We ran DFT (PBEsol) on a substitutional chromium atom in face-centered cubic rhodium and found that its m_loc (solute) is 0.7 μB and its defect-induced change in total magnetic moment is 0.3 μB.
When I atom loss from gaseous SiHFI to form SiHF is calculated with B2GP-PLYP-D3(BJ)//ωB97X-D3(BJ) (remark: not checked against measurements), the bond cleavage energy at 0 K is 1.95 eV.
When gaseous Ti(SMe)4 (name: tetrakis(methanethiolato)titanium) is calculated with binary-encounter-Bethe (BEB) theory on Hartree-Fock orbitals with an ωB97M-V threshold (remark: not checked against measurements; Hartree-Fock's electronic state may differ from DFT's), the total electron-impact ionization cross section Q_ion(70 eV) is 29.2 Å², the total electron-impact ionization cross section Q_ion(100 eV) is 27.8 Å², the total electron-impact ionization cross section Q_ion(200 eV) is 21.4 Å², the total electron-impact ionization cross section Q_ion(500 eV) is 12.3 Å² and the total electron-impact ionization cross section Q_ion(1000 eV) is 7.37 Å².
We ran optB88-vdW//rev-vdW-DF2 on *MoO(NH)Cl3 → *MoO(HCl)NCl2 on β-Mo2N(001) (Mo/N termination) (remark: the same calculation in rev-vdW-DF2 missed its lab check; no saddle was found on the path; the top lies below the separated reactants or products) and found that its proposed-path barrier height above the adsorbed initial state is 1.26 eV.
We ran PBEsol ΔSCF on HSE06 geometries on the mean line of the regular O atoms inside the amorphous SiO2 on the channel's upper face in a stack of ZrO2/SiO2/Si(001) (remark: one small model of the interface) and found that its O 1s peak position in binding energy (zero at the Si VBM, one-point experimental calibration) is 532.42 eV.
When D011 Al3Ni is calculated with r2SCAN meta-GGA (remark: not checked against measurements), the Sharvin conductance per unit area through the (001) plane is 0.481 ×10¹⁵ S/m², the Sharvin conductance per unit area through the (100) plane is 0.431 ×10¹⁵ S/m², the Sharvin conductance per unit area through the (010) plane is 0.545 ×10¹⁵ S/m², the Sharvin conductance per unit area through the (110) plane is 0.498 ×10¹⁵ S/m², the Sharvin conductance per unit area through the (101) plane is 0.463 ×10¹⁵ S/m² and the Sharvin conductance per unit area through the (011) plane is 0.495 ×10¹⁵ S/m².
We ran r2SCAN+rVV10 on Ti substituting for Mo in free-standing monolayer 2H-MoS2 (remark: a lower bound, as the guest's own compounds aren't counted; not checked against measurements) and found that its E_form (neutral, Mo-rich, hcp Ti reservoir) is -0.21 eV and its E_form (neutral, S-rich, hcp Ti reservoir) is -2.99 eV.
We ran ωB97M-V//r2SCAN+rVV10 on the reaction [C6H6N]* + Hf(NMe2)4 → NMe2* + [C6H6N]Hf(NMe2)3* (Hf(NMe2)4 = tetrakis(dimethylamido)hafnium) at a full inhibitor layer of aniline (bound by aniline + OH* → C6H6N* + H2O; 2.3 per nm²) on m-ZrO2(-111) hydroxylated with 4.5 bridging OH nm⁻² (surface cell area 1.33 nm²) (remark: not checked against measurements; in the adsorbed product the ligand only bridges to the surface) and found that its ΔE_r for forming the adsorbed products from the non-interacting reactants is -1.03 eV.